- BiSbS3 in Cm: PBE+D3(BJ) calculated band gap 0.67 eV
- HfWC, (11-20)-oriented film, thickness t ≈ 8 Å: LDA density of states within about 0.2 eV of the Fermi level 0.718 states/eV per atom
- sanmartinite (zinc tungstate), (001)-oriented surface, 10.0 Å slab: GGA-PBE electron affinity 4.52 eV
- Sb6S2Se3Te4 in P1, As substitutional on Te (AsTe) (site 4 of 4), 1 out of 8: LDA calculated gap between filled and empty levels 0.000 eV
- ZnGeN2 (zinc germanium nitride) in R3m, (11-20)-oriented surface, 9.7 Å slab: r²SCAN surface energy 1.31 J/m²
- W3MoSe4Te4 in P3m1: GGA-PBEsol calculated widest gap near the Fermi level 0.479 eV, calculated gap between filled and empty levels 0.479 eV
- Cu2HfP2 in P-3m1, (0001)-oriented surface, 6.1 Å slab: r²SCAN (remark: doubtful) work function 4.12 eV
- Cs2PbCdBr3Cl3 in Cmmm: PET-OMat-S (machine-learned potential) highest zone-centre vibration of the computed cell 222.0 cm⁻¹